Zr5InN4 (space group C2/m) | BEEF-vdW | average volume per atom 15 Å³/atom
ScGe2BiSe5 (space group P3m1), Ag atom occupying a Ge lattice site (Ag_Ge) (site 2 of 2), 1 out of 8 | LAK | DOS within ~0.4 eV of EF 0.118 states/eV per atom